[GGA-PBE] AsRuO3 (space group R3m), +1.6% biaxial strain in the (0001) plane: D(E) averaged from about 0.2 eV below to about 0.2 eV above E_F = 0.610 states/eV per atom
[GGA-PBEsol] D022 tantalum trialuminide, at a pressure of 16 GPa: D(E) averaged from about 0.2 eV below to about 0.2 eV above E_F = 0.131 states/eV per atom, isotropically averaged Drude plasma energy = 2.057 eV, ab-plane unscreened plasma frequency = 2.033 eV, c-axis unscreened plasma energy = 2.105 eV, orientation-averaged ρλ product = 52.53 10⁻¹⁶ Ω m², ab-plane ρ × λ = 57.66 10⁻¹⁶ Ω m²
[PBE+D3] monoclinic ordered CdS0.75Se0.25 (space group C2/m), biaxial ε_∥ = -1%, (001) plane: D(E) averaged from about 0.2 eV below to about 0.2 eV above E_F = 0.062 states/eV per atom
[rev-vdW-DF2] TiCrSb (space group P-62m): D(E) averaged from about 0.2 eV below to about 0.2 eV above E_F = 0.955 states/eV per atom, spin polarization near the Fermi level = -15.63 %, highest spin moment of any atom = 2.229 μ_B